Calculated properties

Crystal, Symmetry, Case, Theory, Result
Ac2YTl3Te6, C2/m, "+2% biaxial strain in the (010) plane, other dimensions held", TM, calculated smallest direct gap 1.704 eV
Ca₃Sb₂S₄Te₂, "R3̄m, rhombohedral", -, HSE06+D3(BJ), calculated smallest direct gap 1.397 eV; hole mass (harmonic mean over directions) 0.595 m_e; shear modulus (Hill average) 34.36 GPa; Young's modulus (Hill average) 84.50 GPa; elastic constant C11 108.1 GPa; elastic constant C12 27.51 GPa
BaPtTeO₆, "P312, trigonal", -, GW (G0W0 from HSE06), calculated smallest direct gap 4.928 eV
NaIrSe₂, "R3m, rhombohedral", on the lattice of NaIrS2, PBEsol0, calculated smallest direct gap 2.305 eV